Calculated properties

A Zn atom (bonded to 4 O at 1.91 to 2.06 Å) in amorphous indium-zinc oxide (1:5 In:Zn) (non-defective cell, melt-quench realization 5) was studied in LAK on r2SCAN geometries (remark: such values missed their lab check; a learned potential made the glass), where its nuclear quadrupole coupling constant C_Q of ⁶⁷Zn equals 16.6 MHz.
Within LAK on r2SCAN geometries, a Zn atom (bonded to 4 O at 1.91 to 2.09 Å) in amorphous indium-zinc oxide (1:2 In:Zn) (non-defective cell, melt-quench realization 3) (remark: such values missed their lab check; a learned potential made the glass) is found to have a nuclear quadrupole coupling constant C_Q of ⁶⁷Zn of 26.9 MHz.
A Zn atom (bonded to 4 O; 3.18 Å from the defect) at interstitial H (charge -1; as H on metal; nearest metals Zn at 1.7 Å, Ga at 1.8 Å, Zn at 2.2 Å, Zn at 3.0 Å and Zn at 3.1 Å) in amorphous Ga-Zn oxide (Ga:Zn = 1:5) was studied in LAK on r2SCAN geometries (remark: such values missed their lab check; a learned potential made the glass; usually not the lowest form at this charge), where its nuclear quadrupole coupling constant C_Q of ⁶⁷Zn equals 19.0 MHz.
A Zn atom (bonded to 3 O and 1 H; to 4 O without the defect; 1.73 Å from the defect) at an O vacancy with one H 2.1 Å away (charge +1; as H on metal; the missing O was bonded to 3 Ga; the metals nearest to the vacant site are Ga at 1.9 Å, Ga at 2.2 Å, Ga at 2.4 Å, Zn at 2.6 Å and Zn at 2.7 Å) in amorphous gallium-zinc oxide (1:2 Ga:Zn) was studied in LAK on r2SCAN geometries (remark: such values missed their lab check; a learned potential made the glass), where its nuclear quadrupole coupling constant C_Q of ⁶⁷Zn equals 20.4 MHz.
Within DFT (r2SCAN), a Zn atom (bonded to 4 O; 3.53 Å from the defect) at an O vacancy (charge 0; the missing O was bonded to 1 In and 3 Zn; nearest metals Zn at 1.8 Å, Zn at 1.9 Å, In at 2.2 Å, Zn at 2.8 Å and Zn at 3.4 Å) in amorphous indium-zinc oxide (1:3 In:Zn) (remark: such values missed their lab check; a learned potential made the glass) is found to have a nuclear quadrupole coupling constant C_Q of ⁶⁷Zn of 16.6 MHz and an electric field gradient asymmetry parameter of 0.81.
Within r2SCAN with semicore states, a Zn atom (bonded to 4 O at 1.94 to 2.11 Å) in amorphous gallium-zinc oxide (1:1 Ga:Zn) (non-defective cell, melt-quench realization 6) (remark: such values missed their lab check; a learned potential made the glass; the sign means little, as η is near 1) is found to have a nuclear quadrupole coupling constant C_Q of ⁶⁷Zn of -21.8 MHz.